formula & system & functional & remark & oxygen-hydrogen bond length, charge state +4 [Å] & ωe of the O-H stretch, charge state +4 [cm^-1] & anharmonic O-H stretch wavenumber, charge state +4 [cm^-1] & O-D stretch frequency in the harmonic approximation, charge state +4 [cm^-1] & O-D stretch frequency including anharmonicity, defect charge +4 [cm^-1] \\
\hline
oxygen vacancy with 2 incorporated hydrogen atoms near the interface of amorphous ZrO2 on amorphous Al2O3 & 0.1 Å into the amorphous Al2O3 from interface 1 & r²SCAN & one site in one model; the passivant doesn't stay bonded at the defect; the defect moves or rebonds away from this site; its depth differs with its charge; this method missed its lab check & 0.993 & 3177 & 2841 & 2313 & 2137 \\